Formula, Space group, Case, Theory, Remark, Result
wurtzite GaN, P63mc, "O_N-F_i complex, charge +1, spin 1/2, about C1 symmetry, nucleus: Ga with 4 N at 1.89 to 1.95 Å, 1.89 Å from the atom with the most spin", DD-PBE0 on HSE06 geometries, this charge is never the stable one, ⁶⁹Ga quadrupole coupling constant 16.9 MHz; local spin population from Voronoi analysis -0.003 electrons
InGaZnO4, P2/m, "Al_Zn-N_O complex, Ga and Zn ordered in rows, charge +1, spin 1/2, on the O site with 2 Ga and 2 Zn at a mean 2.03 Å, about Cs symmetry, nucleus: Ga with 4 O at 1.87 to 2.17 Å and 1 N at 1.96 Å, 1.96 Å from the atom with the most spin, mean of 2 alike", HSE06, -, ⁶⁹Ga quadrupole coupling constant 12.8 MHz; η_EFG 0.78; local spin population from Voronoi analysis -0.008 electrons; s-projected spin magnetization within the atom's PAW sphere -0.006 electrons; spin-up minus spin-down p occupation in the atom's PAW sphere -0.009 electrons; d contribution to the site's PAW-sphere spin magnetisation 0.003 electrons
β-Ga2O3, -, "N_O-N_O complex, charge +1, spin 1/2, on the O site with 3 Ga at a mean 1.87 Å and the O site with 3 Ga at a mean 1.87 Å, about C2h symmetry, nucleus: Ga with 6 O at 1.91 to 2.12 Å, 4.35 Å from the atom with the most spin, mean of 4 alike", PBEsol on HSE06 geometries, this charge is never the stable one, ⁶⁹Ga quadrupole coupling constant 13.9 MHz; local spin population from Voronoi analysis 0.000 electrons